DFT results

AgGaGeSe<sub>4</sub> in I-4, No. 82 / r2SCAN+rVV10 / electron mass (in the ab plane): 0.17 m_e / electron mass (along c): 0.27 m_e
KIF<sub>6</sub> in R-3, No. 148 / DFT (r2SCAN) / electron mass (in the ab plane): 3.9 m_e / electron mass (along c): 3.3 m_e
TlInSn<sub>2</sub>Br<sub>6</sub> in R3, No. 146 / r2SCAN+rVV10 / electron mass (in the ab plane): 0.83 m_e / electron mass (along c): 0.94 m_e
CsRb2KSb2O5 in Cm / DFT (r2SCAN) / electron mass (at 14° from the normal to the bc plane): 0.85 m_e / electron mass (along b): 1.6 m_e / electron mass (at 14° from c): 4.8 m_e
C<sub>14</sub>H<sub>12</sub>Ag<sub>2</sub>N<sub>2</sub>O<sub>4</sub> in C2/c, No. 15 / r2SCAN+rVV10 / electron mass (at 12° from c): 2.1 m_e / electron mass (at 12° from the normal to the bc plane): 4.8 m_e
MgInVCl<sub>6</sub> in C2, No. 5 / r2SCAN+U+rVV10 / electron mass (at 6° from [101]): 1.1 m_e / electron mass (at 10° from [10−1]): 5.9 m_e / electron mass (along b): 7.8 m_e
Rb<sub>2</sub>BaP<sub>2</sub>O<sub>7</sub> in R32, No. 155 / DFT (r2SCAN) / electron mass (in the ab plane): 0.54 m_e / electron mass (along c): 0.52 m_e
Mn<sub>2</sub>FeF<sub>6</sub> in P4<sub>2</sub>/mnm, No. 136 / r2SCAN+U / electron mass (in the ab plane): 0.54 m_e / electron mass (along c): 0.50 m_e
FeF2 in Pbcn / r2SCAN+U / electron mass (along c): 0.51 m_e / electron mass (along a): 0.56 m_e / electron mass (along b): 0.60 m_e
C14H10N4O6 in P21/c / r2SCAN+rVV10 / electron mass (at 18° from the normal to the ab plane): 1.1 m_e / electron mass (at 18° from a): 4.0 m_e
Li4SnIrO6 in C2 / DFT (r2SCAN) / electron mass (along b): 7.4 m_e / electron mass (along a): 31 m_e
KTbTeSe in R3m, No. 160 / r2SCAN+rVV10 / electron mass (in the ab plane): 0.43 m_e / electron mass (along c): 0.74 m_e